TiSn2TaS8 (P2/m) by MACE-MPA-0 (machine-learned potential) (remark: doubtful: it includes the strain energy of another functional's geometry) => formation energy -0.7 eV atom⁻¹
VCr3Fe10 (Amm2) by r²SCAN (remark: doubtful) => formation energy 0.1 eV atom⁻¹
Ag2HgGeS2Te2 (Fmm2) by GGA-PBEsol => formation energy -0.1 eV atom⁻¹
Ca5YAg3 (Amm2) by GGA-PBEsol => formation energy -0.2 eV atom⁻¹
Hf4Ru5Sn (P4/mmm) by LDA (remark: doubtful: it includes the strain energy of another functional's geometry) => formation energy -0.7 eV atom⁻¹
Mn4AlZn3 (I4/mmm) by GGA-PBEsol => formation energy 0.0 eV atom⁻¹
MnS5F (P1) by r²SCAN+rVV10 (remark: doubtful: this method may have relaxed the cell to another structure than the given one) => formation energy -0.7 eV atom⁻¹
SrPb3V2O8 (Amm2) by GGA-PBEsol => formation energy -2.0 eV atom⁻¹
Sr2GeO4 (Fddd) by r²SCAN => formation energy -2.7 eV atom⁻¹
Rb2NaP (P63/mmc) by r²SCAN+SOC (remark: doubtful: it includes the strain energy of another functional's geometry) => formation energy -0.4 eV atom⁻¹
HfTiTe6 (P1) by r²SCAN+D3(BJ) => formation energy -0.7 eV atom⁻¹
RhPd4Zn5 (P4/mmm) by HSE (remark: doubtful: it includes the strain energy of another functional's geometry) => formation energy -0.7 eV atom⁻¹
LaZnNiGe2 (I-4m2) by r²SCAN+rVV10 => formation energy -0.7 eV atom⁻¹
SnGeSc4Te8 (C222) by SevenNet-l3i5 (machine-learned potential) => formation energy -0.8 eV atom⁻¹
Sc4Te3Se3 (C2) by SCAN (remark: doubtful: it includes the strain energy of another functional's geometry) => formation energy -1.6 eV atom⁻¹
Mg6Rh2Pd (P-3m1) by GGA-PBEsol => formation energy -0.4 eV atom⁻¹